Computed values

We ran DFT (PBEsol) on the sessile Lomer edge dislocation in aluminum [Fm-3m] (Burgers vector 1/2⟨110⟩, line along ⟨110⟩, glide plane (001), core structure: spread on (001), dipole array with cores 42 Å apart) (remark: not checked against measurements) and found that its lowest Voronoi volume change per atom with respect to the bulk, dislocation core is -4.0 % and its max[(V_Voronoi − V_bulk)/V_bulk] over core atoms is 17.5 %.